DFT results

According to DFT (r2SCAN), an added fluorine atom in amorphous Ru₅₀Ta₅₀ (single structural model, most stable position, neighboring tantalum atoms at 2.12, 2.17, 2.21 and 2.23 Å, no zero-point correction) (remark: not checked against measurements; a learned potential made the glass) has a solution energy at the most stable site (per atom, from F2 gas) of -2.07 eV.

At the DFT (r2SCAN) level, an added fluorine atom in amorphous Ta₂N (single cell, lowest-energy site, Ta neighbors at 2.14, 2.16 and 2.21 Å, no ZPE) (remark: not checked against measurements; a cell of the glass isn't fully settled; a most stable site has a host atom moved to another place, and a lower one may have been missed; a learned potential made the glass) shows a solution energy at the most stable site (per atom, from F2 gas) of -4.34 eV.

According to PBEsol on rescaled r²SCAN geometries, an added nitrogen atom in amorphous WSi₂ (in one cell, at the most stable site, with nearby atoms Si 1.78, Si 1.80, Si 1.81, W 2.24 Å away, without zero-point energy) (remark: not checked against measurements; a learned potential made the glass) has a solution energy at the most stable site (per atom, from N2 gas) of -0.61 eV.

According to RPBE on rescaled r²SCAN geometries, an added hydrogen atom in amorphous W₂N (single cell, lowest-energy site, W neighbors at 1.85, 1.88 and 1.94 Å, no ZPE) (remark: not checked against measurements; the glass itself settled at a site, which makes this unsure; a learned potential made the glass) has a solution energy at the most stable site (per atom, from H2 gas) of -0.01 eV.

At the RPBE on rescaled r²SCAN geometries level, an added hydrogen atom in amorphous WN (single cell, lowest-energy site, N neighbors at 1.03, 2.32 and 2.38 Å, no ZPE) (remark: not checked against measurements; a learned potential made the glass) shows a solution energy at the most stable site (per atom, from H2 gas) of -0.13 eV.

At the PBEsol on rescaled r²SCAN geometries level, an added fluorine atom in amorphous TiSi (single structural model, most stable position, neighboring titanium atoms at 1.98, 2.12, 2.20 and 2.26 Å, no zero-point correction) (remark: not checked against measurements; a most stable site has a host atom moved to another place, and a lower one may have been missed; a learned potential made the glass) shows a solution energy at the most stable site (per atom, from F2 gas) of -2.80 eV.

At the PBEsol on rescaled r²SCAN geometries level, an added hydrogen atom in amorphous Pd₈₀Si₂₀ (in one cell, at the most stable site, with nearby atoms Pd 1.75, Pd 1.90, Pd 2.04, Pd 2.19, Pd 2.23 Å away, without zero-point energy) (remark: the same calculation in r2SCAN missed its lab check on diffusion barriers; a learned potential made the glass) shows a solution energy at the most stable site (per atom, from H2 gas) of -0.31 eV.

At the RPBE on rescaled r²SCAN geometries level, an added fluorine atom in amorphous TaN (single cell, lowest-energy site, Ta neighbors at 2.11, 2.12 and 2.49 Å, no ZPE) (remark: not checked against measurements; a learned potential made the glass) shows a solution energy at the most stable site (per atom, from F2 gas) of -3.39 eV.